Calculated properties

gas-phase dissociative ionization e⁻ + In(allyl)Me2 → In(allyl)Me⁺ + CH3 + 2 e⁻ by CCSD(T)//ωB97X-D3(BJ) (remark: not checked against measurements) → 0 K thermochemical threshold energy 8.57 eV
dissociative attachment of a free electron to MnO(OH) (gas phase, products Mn(OH)⁻ and O) by r2SCAN-D4//ωB97X-D3(BJ) (remark: not checked against measurements) → 0 K thermochemical threshold energy 3.71 eV
dissociative attachment of a free electron to CHFBr (gas phase, products CHBr⁻ and F) by B2GP-PLYP-D3(BJ)//ωB97X-D3(BJ) (remark: not checked against measurements) → 0 K thermochemical threshold energy 3.38 eV
the gas-phase dissociative electron attachment e⁻ + NiH(acac) → Ni(acac)⁻ + H, acac: acetylacetonato by r2SCAN-D4//ωB97X-D3(BJ) (remark: not checked against measurements) → 0 K thermochemical threshold energy 2.02 eV
SiCl$_2$(NH$_2$)⁺ + NH$_2$ + 2e⁻ channel in electron ionization of gas-phase SiCl$_2$(NH$_2$)$_2$ by ωB97M-V//ωB97X-D3(BJ) (remark: not checked against measurements) → 0 K thermochemical threshold energy 11.70 eV
gas-phase dissociative electron attachment e⁻ + SiF2(NHtBu) → SiF(NHtBu) + F⁻ by B2GP-PLYP-D3(BJ)//ωB97X-D3(BJ) (remark: not checked against measurements) → 0 K thermochemical threshold energy 1.18 eV
gas-phase dissociative electron attachment e⁻ + Rh(hfac)(CO) → Rh(hfac)⁻ + CO, hfac: hexafluoroacetylacetonato by ωB97M-V//ωB97X-D3(BJ) (remark: not checked against measurements; spin-contaminated) → 0 K thermochemical threshold energy 0.34 eV
gas-phase dissociative electron attachment e⁻ + ZnCl(OiPr) → Zn(OiPr)⁻ + Cl by B2GP-PLYP-D3(BJ)//ωB97X-D3(BJ) (remark: not checked against measurements) → 0 K thermochemical threshold energy 2.75 eV
gas-phase dissociative electron attachment e⁻ + PH2(OiPr) → PH2 + OiPr⁻ by PBE0-D3(BJ)//ωB97X-D3(BJ) (remark: not checked against measurements) → 0 K thermochemical threshold energy 1.60 eV
gas-phase dissociative electron attachment e⁻ + GeEt2Cl2 → GeEtCl2 + C2H5⁻ by B2GP-PLYP-D3(BJ)//ωB97X-D3(BJ) (remark: not checked against measurements) → 0 K thermochemical threshold energy 3.55 eV
fragmentation of gaseous SeCl(SH) into SeCl and SH⁻ upon electron capture by B2GP-PLYP-D3(BJ)//ωB97X-D3(BJ) (remark: not checked against measurements) → 0 K thermochemical threshold energy 0.15 eV
gas-phase dissociative ionization e⁻ + Mo(NMe2)3 → Mo(NMe2)2⁺ + NMe2 + 2 e⁻ by r2SCAN-D4//ωB97X-D3(BJ) (remark: not checked against measurements) → 0 K thermochemical threshold energy 8.65 eV
gas-phase EI fragmentation FeOCl + e⁻ → [FeO]⁺ + Cl + 2e⁻ by PBE0-D3(BJ)//ωB97X-D3(BJ) (remark: not checked against measurements; a ground state's spin is unsure) → 0 K thermochemical threshold energy 12.62 eV
dissociative attachment of a free electron to MoO$_2$I$_2$ (gas phase, products MoOI$_2$⁻ and O) by PBE0-D3(BJ)//ωB97X-D3(BJ) (remark: not checked against measurements) → 0 K thermochemical threshold energy 3.61 eV
gas-phase DEA reaction SnH$_2$(NH$_2$) + e⁻ → SnH(NH$_2$) + H⁻ by r2SCAN-D4//ωB97X-D3(BJ) (remark: not checked against measurements) → 0 K thermochemical threshold energy 0.91 eV
gas-phase reaction e + LaCl$_3$ → LaCl$_2$ + Cl⁺ + 2e by r2SCAN-D4//ωB97X-D3(BJ) (remark: not checked against measurements) → 0 K thermochemical threshold energy 18.29 eV
gas-phase reaction e + SiF$_2$ClI → SiF$_2$Cl + I⁺ + 2e by CCSD(T)//ωB97X-D3(BJ) (remark: not checked against measurements) → 0 K thermochemical threshold energy 13.53 eV
gas-phase dissociative ionization e⁻ + TaF4(SMe) → TaF4 + SMe⁺ + 2 e⁻ by r2SCAN-D4//ωB97X-D3(BJ) (remark: not checked against measurements) → 0 K thermochemical threshold energy 12.38 eV
the gas-phase dissociative electron attachment e⁻ + AsHMe2 → AsHMe + CH3⁻ by ωB97M-V//ωB97X-D3(BJ) (remark: not checked against measurements) → 0 K thermochemical threshold energy 2.64 eV
reaction Mo(C$_6$H$_6$)(CO)$_2$(g) + e⁻ → Mo(C$_6$H$_6$)(CO)⁻(g) + CO⁺(g) + e⁻ by B2GP-PLYP-D3(BJ)//ωB97X-D3(BJ) (remark: not checked against measurements) → 0 K thermochemical threshold energy 15.39 eV
gas-phase reaction e + Si(CF$_3$)Cl$_3$ → Si(CF$_3$)Cl$_2$ + Cl⁺ + 2e by CCSD(T)//ωB97X-D3(BJ) (remark: not checked against measurements) → 0 K thermochemical threshold energy 17.65 eV
dissociative attachment of a free electron to an isolated GeH molecule to form Ge⁻ and H by CCSD(T)//ωB97X-D3(BJ) (remark: not checked against measurements) → 0 K thermochemical threshold energy 1.52 eV
the gas-phase ion-pair formation e⁻ + PH(OH) → PH⁺ + OH⁻ + e⁻ by B2GP-PLYP-D3(BJ)//ωB97X-D3(BJ) (remark: not checked against measurements) → 0 K thermochemical threshold energy 12.07 eV
dissociative attachment of a free electron to BOBr (gas phase, products BBr⁻ and O) by r2SCAN-D4//ωB97X-D3(BJ) (remark: not checked against measurements) → 0 K thermochemical threshold energy 8.03 eV
gas-phase dissociative electron attachment e⁻ + Ru(chd)(CO)3 → Ru(CO)3⁻ + chd, chd: 1,3-cyclohexadiene by PBE0-D3(BJ)//ωB97X-D3(BJ) (remark: not checked against measurements) → 0 K thermochemical threshold energy 0.96 eV
the gas-phase dissociative ionization e⁻ + MoClBr2 → MoClBr⁺ + Br + 2 e⁻ by CCSD(T)//ωB97X-D3(BJ) (remark: not checked against measurements) → 0 K thermochemical threshold energy 11.82 eV
gas-phase dissociative electron attachment e⁻ + MoO2(NEtMe) → MoO(NEtMe) + O⁻ by PBE0-D3(BJ)//ωB97X-D3(BJ) (remark: not checked against measurements) → 0 K thermochemical threshold energy 5.04 eV
dissociative attachment of a free electron to CoF$_2$(NH$_2$) (gas phase, products CoF(NH$_2$)⁻ and F) by PBE0-D3(BJ)//ωB97X-D3(BJ) (remark: not checked against measurements) → 0 K thermochemical threshold energy 2.08 eV
reaction FeF$_2$(CO)$_3$(g) + e⁻ → FeF$_2$(CO)$_2$⁻(g) + CO⁺(g) + e⁻ by B2GP-PLYP-D3(BJ)//ωB97X-D3(BJ) (remark: not checked against measurements; a ground state's spin is unsure) → 0 K thermochemical threshold energy 12.67 eV
gas-phase reaction e + SnCl$_3$(OSiH$_3$) → SnCl$_2$(OSiH$_3$) + Cl⁺ + 2e by B2GP-PLYP-D3(BJ)//ωB97X-D3(BJ) (remark: not checked against measurements) → 0 K thermochemical threshold energy 16.43 eV
gas-phase dissociative ionization e⁻ + BCl3(NMe3) → BCl2(NMe3) + Cl⁺ + 2 e⁻ by B2GP-PLYP-D3(BJ)//ωB97X-D3(BJ) (remark: not checked against measurements) → 0 K thermochemical threshold energy 17.79 eV
gas-phase dissociative electron attachment e⁻ + ScCl2(OiPr) → ScCl(OiPr)⁻ + Cl by B2GP-PLYP-D3(BJ)//ωB97X-D3(BJ) (remark: not checked against measurements) → 0 K thermochemical threshold energy 4.31 eV